First-principles data

Formula & Space group & Case & Functional & Remark & Result \\
\hline
gas-phase protolysis Cu(dmap)2 + HCOOH → Cu(HCOO)(dmap) + Hdmap & - & Hdmap: 1-dimethylamino-2-propanol, dmap: 1-dimethylamino-2-propoxide & collision-limit rate theory on ωB97M-V//ωB97X-D3(BJ) & this method missed its lab check on rates; no saddle was found, and the real rate may be far lower & upper bound on log10 k_HPL at 100 °C (k in cm³/molecule/s) -9.6; upper bound on log10 k_HPL at 200 °C (k in cm³/molecule/s) -9.5; upper bound on log10 k_HPL at 300 °C (k in cm³/molecule/s) -9.4; upper bound on log10 k_HPL at 400 °C (k in cm³/molecule/s) -9.4 \\
amorphous SiO2 with 4.1 F per nm² & - & surface Si atom (bonded to 4 O, and to N of the adsorbate; 3.1 Å below the adsorbate-free surface's top heavy atom) beside intact adsorbed BuNH2, coverage 0.69 per nm² & r2SCAN on r2SCAN+rVV10 geometries & one small patch, and a learned potential made the glass; the surface is metastable, as it has a lower form & ground-state Bader charge of Si 3.22 e; final-state Bader charge of Si, including the core-hole charge 3.36 e \\
amorphous oxide of Ga and Zn in the atomic ratio 2:1 & - & O atom (bonded to 2 Ga and 1 Zn; 2.77 Å from the defect) at an O vacancy holding two H (charge 0; as two H on metals; the missing O was bonded to 2 Ga and 1 Zn; nearest metals Ga at 2.0 Å, Zn at 2.0 Å, Ga at 2.3 Å, Ga at 3.2 Å and Ga at 3.2 Å) & LAK on r2SCAN geometries & such values missed their lab check; a learned potential made the glass & ¹⁷O quadrupolar coupling constant C_Q 5.44 MHz \\
amorphous oxide of Ga and Zn in the atomic ratio 1:5 & - & Zn atom (bonded to 3 O; to 4 O without the defect; 2.27 Å from the defect) at an O vacancy (charge +2; the missing O was bonded to 4 Zn; nearest metals Zn at 2.3 Å, Zn at 2.4 Å, Zn at 2.6 Å, Zn at 3.3 Å and Zn at 3.4 Å) & HSE06 on r2SCAN geometries & such values missed their lab check; a learned potential made the glass & ⁶⁷Zn quadrupolar coupling constant C_Q 55.0 MHz \\
O diffusion into the Si-terminated PtSi(011) surface & - & axis order b < a < c, 1.3 nm⁻² of O, most stable site (depth ≤ 2.37 Å) to most stable site (depth 2.37–4.73 Å) & RPBE on rescaled rev-vdW-DF2 geometries & not checked against measurements; metastable, as a structure with a displaced host atom lies lower & overall activation energy (no ZPE) 1.33 eV \\
m-HfO₂ & - & F_O-Lu_Hf pair, charge -1, spin 1/2, on the O site with 3 Hf at a mean 2.08 Å, about C1 symmetry, nucleus: Hf with 7 O at 2.05 to 2.24 Å, 3.38 Å from the atom with the most spin & PBEsol on HSE06 geometries & - & site spin magnetisation (Voronoi-cell integration) 0.038 electrons \\
baddeleyite (ZrO₂) & - & point defect Tc_Zr, charge +1, spin 1, about C1 symmetry, nucleus: Zr with 7 O at 2.04 to 2.28 Å, 3.43 Å from the atom with the most spin & PBEsol on HSE06 geometries & not checked against measurements & CQ(⁹¹Zr) -23.3 MHz \\
a-InGaZnO₄ & - & In atom (bonded to 5 O; 3.72 Å from the defect) at an O vacancy with one H 2.3 Å away (charge -1; as H on metal; the missing O was bonded to 1 In and 2 Ga; the metals nearest to the vacant site are Ga at 1.5 Å, Zn at 1.6 Å, Zn at 2.3 Å, Ga at 2.5 Å and Ga at 3.0 Å) & r²SCAN & not checked against measurements; a learned potential made the glass; metals trap two of the electrons, and in HSE06 such forms are almost never as stable as charge +1; without the cell's charged background, about 0.2 eV higher per unit of positive charge; with the core hole its sign may differ & initial-state contribution to the In 1s binding energy shift from the average over In atoms in the defect-free film 0.08 eV; change in the atom's initial-state In 1s binding energy on introducing the defect -0.18 eV \\
surface reaction cyclo[C(CH₂CH₃)(SiCl₂)CHCHCHCH](ads) → EtCp(ads) + SiCl₂(ads) on CoSi₂(110) with mixed Co/Si termination & - & - & r2SCAN+rVV10//rev-vdW-DF2 & the same calculation in rev-vdW-DF2 missed its lab check & intrinsic activation energy of the surface step, from the adsorbed reactant 0.83 eV \\
GaP & - & point defect Ru_Ga, q = +1 & HSE & from a small supercell, whose images affect the defect strongly & nearest-neighbor Ru–P distance (4 P atoms) 2.27 Å; Ru–P bond-stretching stiffness for each of the 4 P atoms closest to Ru 10.0 eV/Å² \\
ZrC & Fm3̄m, cubic & Ag diffusion by exchange with a vacancy, substitutional on the C site, paired with V_C & RPBE on r2SCAN geometries & not checked against measurements & Eb(solute–vacancy), with Eb > 0 for attraction 0.14 eV \\
elementary step TiI₄* → TiI₃* + I* on Al₃Ti(110) (Al termination) with C₂H₅ pre-adsorbed at 5.7 per nm² & - & supercell area of 1.4 nm² & r2SCAN+rVV10//rev-vdW-DF2 & the same calculation in rev-vdW-DF2 missed its lab check on clean surfaces' barriers; the saddle has no imaginary mode on a rigid slab; the program warned about an electronic state; the layer rearranges into a higher form than its reference, and a lower one may exist; it binds differently on the clean surface & TS energy shift, covered minus clean surface, gas-referenced 2.87 eV \\
InSb (F-43m) with Ge on 1.56% of the In sites (2.3×10²⁰ cm⁻³) & - & periodic array of neutral dopants, at the undoped r2SCAN+rVV10 lattice, no spin-orbit coupling & LAK on r2SCAN geometries & not checked against measurements; its carriers are neither clearly free nor bound; the conduction band edge is ill-defined & shift with doping of the lowest-lying state of the split conduction band minimum (CBM) -0.163 eV; Bloch spectral weight of the lowest-lying level of the split CB edge 74 %; doping-induced shift of the second-lowest level of the split conduction band edge 0.291 eV; spectral weight of the second-lowest sublevel of the split CBM 23 % \\
amorphous In-Zn oxide (In:Zn = 5:1) & - & O atom (bonded to 3 In and 1 Zn; 2.56 Å from the defect) at an O vacancy (charge +2; the missing O was bonded to 2 In and 1 Zn; nearest metals Zn at 2.1 Å, In at 2.5 Å, In at 2.5 Å, Zn at 2.6 Å and In at 3.4 Å) & LAK on r2SCAN geometries & such values missed their lab check; a learned potential made the glass; the sign means little, as η is near 1 & ¹⁷O quadrupolar coupling constant C_Q 1.10 MHz \\
hydrogen-terminated silicon (100)-(2×1) with singly capped dimer atoms, modified by adding 2.5 × 10¹⁴ cm⁻² of HF & - & recoil ejection of H from the surface, H bonded to 1 surface Si atom and 0.31 Å lower than the highest atom, initial velocity along the outward normal, 1.18 nm² supercell, T = 0 K & PBEsol on r2SCAN geometries & the same calculation in r2SCAN missed its lab check on differences between elements' cohesive energies & frozen-geometry removal energy E_rem of neutral H 3.51 eV \\
wurtzite ZnS with Ca on 4.17% of the cation sites & - & stress-free, one quasi-random Zn46Ca2S48 cell & DFT-LDA & not checked against measurements & stiffened longitudinal acoustic velocity along c 5.85 km s⁻¹ \\